First-principles data

Calculations on Rh3Fe2Mn (P-3m1) with r²SCAN yield a density of 9.61 g/cm³, an energy above competing phases of -6 meV/atom, a cohesive energy of 5.15 eV/atom and a states at Fermi level of 0.16 per eV per atom.

With Boltzmann equation in r2SCAN+U, we obtain for W3Si2O12 (C2/c) (temperature: 300) a mean width of the phonons, as a share of their frequency, at 300 K by the Boltzmann equation in r2SCAN+U of 4.00 % and a share of the lattice thermal conductivity that is tunnelling between modes at 300 K by the Boltzmann equation in r2SCAN+U of 36.05 %.

Calculations on MgGeTeO6 (P312) with r²SCAN yield a volume of 10.8 Å³/atom.

With r2SCAN+rVV10, we obtain for the (102) surface of YI2 (I4/mmm) a surface energy of 0.28 J/m2.